Simulation summary

We ran DFT (PBEsol) on Ta2VN3 (#174) and found that its length of lattice vector a is 5.087 Å, its lattice parameter c is 2.824 Å, its crystallographic density Dx is 11.94 g/cm^3 and its average distance from each atom to its closest neighbor is 2.046 Å.

We ran DFT (PBE) on Fe5CdO8 (F-43m) (at 3 GPa) and found that its length of lattice vector a is 8.574 Å, its crystallographic density Dx is 5.477 g/cm^3, its average distance from each atom to its closest neighbor is 1.987 Å, its shortest center-to-vertex distance in the Cd coordination polyhedron is 2.102 Å, its longest Cd bond length in the first coordination shell is 2.102 Å and its volume change is -1.827 %.

When a sheet of VOCl is calculated with DFT (PBEsol), the length of lattice vector a is 3.275 Å, the b-axis length is 3.830 Å, the average distance from each atom to its closest neighbor is 2.079 Å and the vertical distance between the top and bottom atoms is 4.967 Å.

In experiments on LiNbO2 (hexagonal, P63/mmc) at ambient pressure, a = 2.906, c = 10.447 Å (X-ray powder diffraction). We ran r2SCAN meta-GGA on LiNbO2 (P63/mmc) (at 1.5 GPa) and found that its length of lattice vector a is 2.897 Å, its lattice parameter c is 10.38 Å, its crystallographic density Dx is 5.802 g/cm^3, its average distance from each atom to its closest neighbor is 2.110 Å, its shortest center-to-vertex distance in the Li coordination polyhedron is 2.102 Å and its longest Li bond length in the first coordination shell is 2.102 Å.

As measured, AgCrO2 (delafossite type, R-3m) has a density of 6.63 g/cm³. When AgCrO2 (C2/m) is calculated with DFT (PBEsol), the length of lattice vector a is 4.983 Å, the b-axis length is 2.965 Å, the lattice parameter c is 6.431 Å, the crystallographic density Dx is 6.914 g/cm^3, the average distance from each atom to its closest neighbor is 2.003 Å and the lattice parameter β (conventional cell) is 104.1 degrees.

We ran DFT (PBEsol) on SrCa2F6 (#164) (-2.4% equibiaxial strain in (0001)) and found that its length of lattice vector a is 3.827 Å, its lattice parameter c is 9.797 Å, its crystallographic density Dx is 3.766 g/cm^3, its average distance from each atom to its closest neighbor is 2.360 Å, its shortest center-to-vertex distance in the F coordination polyhedron is 2.344 Å and its longest F bond length in the first coordination shell is 2.726 Å.

We ran PBE+D3(BJ) on WMoSe4 (#12) (uniaxial strain ε = -1.5% along [010]) and found that its length of lattice vector a is 26.20 Å, its b-axis length is 3.231 Å, its lattice parameter c is 5.698 Å, its crystallographic density Dx is 8.406 g/cm^3, its average distance from each atom to its closest neighbor is 2.525 Å and its shortest center-to-vertex distance in the Se coordination polyhedron is 2.522 Å.

When a freestanding sheet of ReMoS4 is calculated with DFT (PBEsol), the length of lattice vector a is 3.083 Å, the b-axis length is 5.455 Å, the average distance from each atom to its closest neighbor is 2.378 Å, the vertical distance between the top and bottom atoms is 3.296 Å, the shortest center-to-vertex distance in the Mo coordination polyhedron is 2.391 Å and the longest Mo bond length in the first coordination shell is 2.440 Å.

We ran DFT (PBEsol) on Sn2Ge5Si (#121) (-1% equibiaxial strain in (001)) and found that its length of lattice vector a is 5.792 Å, its lattice parameter c is 11.88 Å, its crystallographic density Dx is 5.238 g/cm^3, its average distance from each atom to its closest neighbor is 2.481 Å, its shortest center-to-vertex distance in the Si coordination polyhedron is 2.430 Å and its longest Si bond length in the first coordination shell is 2.430 Å.

We ran r2SCAN+rVV10 on Ge2SeTe (Pmn21) and found that its length of lattice vector a is 3.972 Å, its b-axis length is 11.32 Å, its lattice parameter c is 4.639 Å, its crystallographic density Dx is 5.604 g/cm^3 and its average distance from each atom to its closest neighbor is 2.640 Å.

When TaReS2Te2 (Imm2) is calculated with r2SCAN meta-GGA, the length of lattice vector a is 7.096 Å, the b-axis length is 7.595 Å, the lattice parameter c is 10.29 Å, the crystallographic density Dx is 8.223 g/cm^3, the average distance from each atom to its closest neighbor is 2.509 Å and the shortest center-to-vertex distance in the Ta coordination polyhedron is 2.357 Å.

When GaAl2N3 (#8) (uniaxial strain ε = +3% along [100]) is calculated with DFT (PBE), the length of lattice vector a is 11.92 Å, the b-axis length is 3.141 Å, the lattice parameter c is 7.420 Å, the crystallographic density Dx is 4.102 g/cm^3, the average distance from each atom to its closest neighbor is 1.919 Å and the shortest center-to-vertex distance in the Al coordination polyhedron is 1.902 Å.